[r²SCAN] CsPb(HF2)3 [R-3]: calculated least direct gap = 5.90 eV, calculated band gap with spin-orbit coupling = 4.94 eV
[HSE06] KGeWO5 [#15]: calculated least direct gap = 1.17 eV
[HSE06] PmNdO2S [#156] (remark: 4f levels left out): calculated least direct gap = 4.48 eV
[r²SCAN+rVV10] TlPbInBr6 [P-31c]: calculated least direct gap = 2.72 eV, calculated band gap with spin-orbit coupling = 2.51 eV
[HSE06] CuBaBr4 [#119]: calculated least direct gap = 2.22 eV
[HSE06] C16H16Cl2N4O6 [#2]: calculated least direct gap = 3.61 eV, calculated band gap with spin-orbit coupling = 3.59 eV
[HSE06] LiTl2AgTe4 [I-4]: calculated least direct gap = 0.79 eV, calculated band gap with spin-orbit coupling = 0.50 eV, calculated least direct gap with spin-orbit coupling = 0.50 eV
[HSE06] MnNbO4 [C2/m]: calculated least direct gap = 2.55 eV